DFT-r2SCAN run on SiC [P6₃mc], Si-site Fe at the Si-core 90° partial (Shockley type, basal plane), 4H polytype, Burgers vector 1/3⟨1-100⟩, line along ⟨11-20⟩, glide plane (0001), core structure: glide set, with the double-period reconstruction, one defect per 12.3 Å of line finished: distance from Fe to its nearest atom (at the core, charge 0) = 1.91 Å, Löwdin charge of Fe (at the core, charge 0) = 1.15 e, Hirshfeld moment of Fe (at the core, charge 0) = 3.20 μB, distance of its best site from the core's centre (charge 0) = 0.6 Å, excess Voronoi volume of its best site in the clean core (charge 0) = 11.0 %
DFT-r2SCAN run on interstitial Fe atom in organosilicate glass (SiCOH) with CH3:Si = 1:1, charge +2, mean over cells' lowest sites (remark: this method missed its lab check; the glass is a bond-switching model) finished: distance from Fe to its nearest atom = 2.04 Å